MACE-MPA-0 (machine-learned potential) run on carlfriesite (CaTe₃O₈), oxygen-site selenium (SeO) (site 2 of 4), on 1 of 16 sublattice sites finished: energy of substitution = 3.4 eV
DFT-LDA run on Rb₂Cd₂SSe₂ (C2/m, no. 12), neutral cadmium vacancy defect (VCd), 28-atom supercell, referenced to the pure elements (remark: doubtful: it includes the strain energy of another functional's geometry) finished: formation enthalpy = 3.3 eV